crystal & symmetry & functional & remark & mixing enthalpy with respect to R$\bar{3}$m Cs$_2$LiInCl$_6$ and R$\bar{3}$m Rb$_2$LiInCl$_6$ [meV atom⁻¹] \\
\hline
ordered Cs$_{0.5}$Rb$_{1.5}$LiInCl$_6$ & R3m & PBEsol+D3(BJ) & doubtful: it includes the strain energy of another functional's geometry & 0.739 \\